{"formula": "Bi1 Pd1 S1", "sg": "P2₁3", "case": "iodine-for-sulfur substitution (IS), 1 of 8 replaced", "xc": "r²SCAN+SOC", "remark": "doubtful: it includes the strain energy of another functional's geometry", "substitution energy [eV]": 0.76}
{"formula": "SnGe", "sg": "P-4m2", "case": "Sb substituting for Sn (site 1 of 2), 1 in 16", "xc": "MACE-MPA-0 (machine-learned potential)", "substitution energy [eV]": 0.14}
{"formula": "cubic ZrV₂O₇", "sg": "Pa-3", "case": "rhenium-for-zirconium substitution (Re(Zr)), 1 of 4 replaced", "xc": "PBEsol", "remark": "doubtful", "substitution energy [eV]": 6.09}
{"formula": "stannite Cu₂HgSnSe₄", "case": "manganese-for-copper substitution (MnCu), 1 of 8 replaced", "xc": "r²SCAN", "substitution energy [eV]": -0.60}
{"formula": "L10 TiAl", "case": "copper-for-aluminum substitution (CuAl), 1 of 16 replaced", "xc": "r²SCAN", "substitution energy [eV]": 0.85}
{"formula": "enargite (Cu₃AsS₄)", "case": "boron-for-arsenic substitution (BAs), 1 of 4 replaced", "xc": "MACE-MPA-0 (machine-learned potential)", "substitution energy [eV]": -0.56}
{"formula": "monoclinic Sr₂SiO₄", "case": "magnesium-for-silicon substitution (MgSi), 1 of 4 replaced", "xc": "PBEsol", "substitution energy [eV]": 7.29}
{"formula": "C1 Hf3 N3 Zr1", "sg": "Pm-3m", "case": "arsenic-for-nitrogen substitution (AsN), 1 of 12 replaced", "xc": "MS-B86bl", "substitution energy [eV]": 4.63}
{"formula": "Ti3AlC", "sg": "R-3m", "case": "Br substituting for C, 1 in 7", "xc": "BEEF-vdW", "remark": "doubtful: it includes the strain energy of another functional's geometry", "substitution energy [eV]": 5.07}
{"formula": "Cd1 Na2 S1 Te1", "sg": "P3m1", "case": "mercury-for-cadmium substitution (HgCd), 1 of 9 replaced", "xc": "r²SCAN", "substitution energy [eV]": 0.83}
{"formula": "C2 N4 Ti5 V1", "sg": "Cm", "case": "tungsten-for-titanium substitution (W(Ti)) (site 4 of 5), 1 of 15 replaced", "xc": "AM05", "remark": "doubtful: it includes the strain energy of another functional's geometry", "substitution energy [eV]": 3.38}
{"formula": "Mo3VS6Se2", "sg": "P-6m2", "case": "Cl substituting for S (site 2 of 3), 1 in 18", "xc": "rVV10", "substitution energy [eV]": 0.97}